Simulation summary

Crystal  Space group  Theory  Result
tetragonal FSbSe2Sr  #129  r²SCAN+rVV10  −ε1/ε2 at 633 nm 0.05; solar absorptance αs (opaque) 50 %; daylight transmission at 10 nm thickness 43 %; hyperbolic bandwidth 0.19 eV; ⟨ε2^inter⟩ (800–2500 nm) 29
trigonal Bi2Po5Sn2  #164  r²SCAN+rVV10  −ε1/ε2 at 633 nm 0.75; solar absorptance αs (opaque) 23 %; daylight transmission at 10 nm thickness 10 %; hyperbolic bandwidth 0.00 eV; ⟨ε2^inter⟩ (800–2500 nm) 72
orthorhombic SbTe  #44  r²SCAN+rVV10  −ε1/ε2 at 633 nm 0.23; solar absorptance αs (opaque) 43 %; daylight transmission at 10 nm thickness 21 %; hyperbolic bandwidth 0.00 eV; ⟨ε2^inter⟩ (800–2500 nm) 38
cubic Br6Cs2HgTe  #225  r²SCAN+rVV10  −ε1/ε2 at 633 nm 1.3; solar absorptance αs (opaque) 55 %; daylight transmission at 10 nm thickness 82 %; ⟨ε2^inter⟩ (800–2500 nm) 21